| Compound | Symmetry | Case | Method | Remark | Result |
|---|---|---|---|---|---|
| (11-20)-oriented RuRh2Co surface | R-3m, #166 | slab thickness = 4.0 Å | DFT-PBEsol | - | density of states within about 0.2 eV of the Fermi energy 1.597 states/eV per atom; spin polarisation near the Fermi level -9.04 %; largest atomic spin magnetic moment 1.911 μB |
| Zn7S2Te5 | R3m, #160 | selenium-for-sulfur substitution (site 1 of 2), 25% Se substitution | HISS | - | calculated maximum gap around the Fermi energy 1.697 eV; calculated highest occupied to lowest unoccupied eigenvalue gap 1.697 eV |
| NbW3S2Se6 | Imm2, #44 | gallium-for-tungsten substitution (next to 6 Se), substitution level 1/6 | PET-OMAD-S (machine-learned potential) | doubtful: it includes the strain energy of another functional's geometry | ΔE_sub 3.41 eV |
| TaRh2 | Cmcm | (001) surface, 3.9 Å film | DFT-PBEsol | - | vacuum work function 4.77 eV |